Computed values

Compound  Symmetry  Functional  Bulk modulus K [GPa]
BiThTe  P4/nmm  r2SCAN+rVV10  73